DFT results

clean rutile SnO2(110) surface after O → 2 F exchange at 3.1 O sites per nm², 1.29 nm² cell by r2SCAN+rVV10 (remark: sensitive to the slab's thickness) → Bader charge state (average net charge) of newly added F attached to 2 Sn -0.73 e, mean F-Sn bond length for added F bonded to 2 Sn 2.088 angstrom
a-InGaZnO (In:Ga:Zn = 3:1:1), O atom (bonded to 4 In; 3.08 Å from the defect) at interstitial H (charge +1; as a hydroxyl; nearest metals In at 2.6 Å, Ga at 2.7 Å, In at 2.7 Å, In at 2.8 Å and In at 2.8 Å) by r²SCAN (remark: such values missed their lab check; a learned potential made the glass; the sign means little, as η is near 1) → ¹⁷O quadrupolar coupling constant C_Q 1.30 MHz, electric-field-gradient (EFG) asymmetry η 0.91